DFT results

r²SCAN+rVV10 gives cesium actinium mercury telluride (CsAcHgTe3) (Cmcm, No. 63) a ΔEf of -1.27 eV per atom.

r²SCAN+rVV10 gives C18H14O3 (P-1, No. 2) a me* at 5° from the (100) plane normal of 1.2 m₀ and a me* at 4° from b of 3.7 m₀.

r²SCAN predicts that palladium selenite (Pnma, No. 62) has a linear pressure coefficient of Eg of 3.5 meV/GPa, a computed dE_g/d ln V of -0.10 eV, a computed derivative of the smallest direct gap with respect to ln V of -2.05 eV and a modulus of hydrostatic compression of 29.7 GPa.

r²SCAN predicts that Ni3V2S8 (Pbam) has a computed Eg of 0.32 eV.

r²SCAN predicts that CaNi4AsP2 (P4/mmm, No. 123) has a magnitude of the Ni quadrupole coupling constant of 11.9 MHz, a highest-frequency Ni NQR line of 6.14 MHz, an EFG Vzz (As) of 5.22 ×10²¹ V/m², an arsenic electric field gradient (EFG) asymmetry parameter of 0.00, a magnitude of the As quadrupole coupling constant of 39.2 MHz and a highest-frequency As NQR line of 19.6 MHz.

HSE06 predicts that BaHg2F8 (C2) has a computed direct band gap of 2.32 eV and a computed band gap in the presence of spin-orbit coupling of 2.20 eV.

r²SCAN gives yttrium scandium nickel telluride (Y3Sc3NiTe2) (P-62m, No. 189) an Y magnetic moment of 0.06 μB, a Sc magnetic moment of 0.12 μB and a Ni magnetic moment of 0.10 μB.

r²SCAN gives silver gold sulfide (Ag3AuS2) (R32, No. 155) a me* of 0.53 m₀.